Calculated properties

Cu5O5N in P-1, triclinic by r2SCAN+U+rVV10 → shear modulus 23 GPa, modulus of elasticity 60 GPa
Bi2Sc2Hf2N3 in P-3m1, trigonal by r2SCAN meta-GGA → shear modulus 25 GPa, modulus of elasticity 67 GPa
CoInGa2(BO3)4 in R-3, rhombohedral by r2SCAN meta-GGA → shear modulus 111 GPa, modulus of elasticity 284 GPa
crichtonite-type BaMn3Ti18O38 by r2SCAN+U → shear modulus 84 GPa, modulus of elasticity 218 GPa
ZrCo2Si2 in I4/mmm, tetragonal by r2SCAN meta-GGA → shear modulus 125 GPa, modulus of elasticity 310 GPa
Fe3CoRh4 in P4/mmm, tetragonal by r2SCAN meta-GGA → shear modulus 99 GPa, modulus of elasticity 257 GPa
CdZr4N3 in P63/mmc, hexagonal by r2SCAN meta-GGA → shear modulus 91 GPa, modulus of elasticity 233 GPa
ordered Hf0.5Zr0.5N in P4/mmm, tetragonal by r2SCAN meta-GGA → shear modulus 163 GPa, modulus of elasticity 409 GPa